formula; system; functional; remark; result
isolated Cu adatom at an Mn-alloyed close-packed step edge on Cu(100) (Mn in alternate edge sites); -; transition-state theory on RPBE with PBEsol's prefactor; "the same calculation in r2SCAN+rVV10 missed its lab check on barriers; the added element's arrangement is assumed; the prefactor is assumed, and may be tenfold off"; "per-path rate constant for interlayer exchange down the step at 25 °C 230000 s⁻¹; per-path rate constant for interlayer exchange down the step at 100 °C 6.4e+06 s⁻¹; per-path rate constant for interlayer exchange down the step at 250 °C 2.9e+08 s⁻¹; per-path rate constant for interlayer exchange down the step at 400 °C 2.4e+09 s⁻¹"
hydroxylated m-HfO2(-111) with 2.3 terminal and 2.3 bridging OH groups per nm²; "band of the symmetric C-H stretch of CH3 bonded to Si (the higher in wavenumber of 2 such; one mode per cell) at the reacting site after the step O-H* + SiMe2(NMe2)2 → O-SiMe2(NMe2)* + HNMe2, supercell cross-section 1.3 nm²"; r²SCAN+rVV10; the product may have lower forms; "average bond length for the stretching mode 1.094 Å; interatomic force constant along the bond axis, from the Cartesian Hessian 30.0 eV/Å²"
gas-phase TaF5 + SiH2I2 ligand-exchange product complex before dissociation into TaF4I and SiH2FI; multiplicity = 1; ωB97X-D3(BJ); -; "r(Ta–F) of the scissile bond 2.29 Å; Mayer bond order of the reaction's scissile Ta–F bond 0.22; r(Si–I) of the scissile bond 3.54 Å; Mayer bond order of the reaction's scissile Si–I bond 0.06; distance between the Ta and I atoms that become bonded in the reaction 2.71 Å; MBO of the Ta–I bond that forms in the reaction 1.01"
hydroxylated α-cristobalite SiO2(101) (single silanols, 4.9 OH/nm²); "N atom (in C12H31AlN3; bonded to H, 2 C and Al; donating an H bond to O) of reacted Al(NEt2)3 (turned into C12H31AlN3 (with H from the slab, on O)), θ = 0.61 nm⁻²"; r²SCAN+rVV10; other products may be lower; "interatomic distance between bonded N and H atoms 1.02 Å; shortest N-C bond distance 1.49 Å; largest bond length d(N–C) 1.51 Å; interatomic distance between bonded N and Al atoms 2.03 Å; H···O hydrogen-bond length (as donor) 2.19 Å; vertical offset Δz from the highest non-H atom of the pre-adsorption surface 1.4 Å"